AcMnN₂ (I4̄2d) was studied in r2SCAN, where its weight fraction released as N₂ in the first step equals 4.5 %.